Calculated properties

Task: estimate the DFT (PBEsol) result for the (11-20) surface of MgZnSe2 [R3m] (6.1 Å film).
Answer: surface energy 0.47 J/m^2

Q: What does PET-MAD-S 1.6+D3(BJ) (machine-learned potential) give for the CsNaF₂(112̄0) surface [R3̄m, #166] (3.8 Å thick film)?
A: The surface energy is 0.24 J/m^2.

Task: estimate the r2SCAN+rVV10 result for the WC-type NbN(112̄0) surface (5.9 Å thick film) (remark: doubtful: it includes the strain energy of another functional's geometry).
Answer: surface energy 3.48 J/m^2

Q: What does DFT (PBE) give for the CuO(101) surface [P4₂/mmc, #131] (10.2 Å thick film)?
A: The surface energy is 0.61 J/m^2.